## Al2CTe, (11-20) film, about 7 Å thick (on the ordered crystal's own axes), with Se for the outermost Te
GGA-PBE results
mean distance to the nearest neighbour: 2.068 Å
height between the outermost atoms: 6.204 Å
distance from a replaced site to the nearest atom of the rest of the film: 2.376 Å

## barium dichloride (BaCl2), film with its surfaces parallel to the (001) planes, ≈9 Å thick, Cl → F substitution at the outermost Cl sites
LDA results
ionization potential: 6.4 eV

## ScSbSeTe2 in R3m, sheet, 2 layers
LDA results
remark: doubtful
ionization potential: 5.9 eV

## HfZrN2 in P-3m1, Ti substituting for Hf, 1 in 8
GGA-PBEsol results
lattice constant a: 3.130 Å
lattice constant c: 10.80 Å
mean distance from the doped site to its 6 nearest neighbours: 2.222 Å
change in volume per atom: -0.950 %

## ordered Sc0.6Al0.4N(010) surface in Immm, #71, 8.9 Å slab
GGA-PBE results
computed smallest direct gap: 0.856 eV

## wurtzite tin monocarbide(11-20) surface in P6_3mc, #186, 3.5 Å layer with hydrogen surface passivation
GGA-PBEsol results
ionization potential: 5.5 eV

## ordered PbS0.5Se0.5(100) surface in Pmn2_1, #31, 8.6 Å slab
rSCAN results
electron affinity: 3.5 eV

## PbGe7 in P3m1, #156, neutral Ge vacancy (site 3 of 7), cell size N_atoms = 32
GGA-PBE results
remark: doubtful
density of states within about 0.4 eV of the Fermi level: 0.233 states/eV per atom

## Pd3Zn in P6_3/mmc, #194
LDA results
formation energy: -0.3 eV/atom

## BiSbS3 in Cm, #8
HSE06@PBE results
computed smallest direct gap: 1.191 eV

## orthorhombic tritantalum pentanitride(001) surface, 10.2 Å slab
HSE06@PBE results
electron affinity: 3.0 eV

## L12 AuPd3(111) surface, 11.3 Å slab
GGA-PBEsol results
remark: doubtful
density of states within about 0.2 eV of the Fermi level: 1.463 states/eV per atom